Computed values

Cl interstitial in low-density amorphous InGaZnO4 (5.24 g/cm³), mean over sites
functional: HSE06 (relaxed in HSE06) + transition-state theory with r2SCAN prefactors
remark: a learned potential made the glass; not checked against measurements; a lower hop is often missed; one hop doesn't show how mobile it is; leaves out hops that are too fast for the theory, which lowers the mean
log₁₀(k/s⁻¹) for the lowest-barrier Cl hop to another site, q = -1, 100 °C: 3.0
log₁₀(k/s⁻¹) for the lowest-barrier Cl hop to another site, q = -1, 250 °C: 5.8
log₁₀(k/s⁻¹) for the lowest-barrier Cl hop to another site, q = -1, 400 °C: 7.3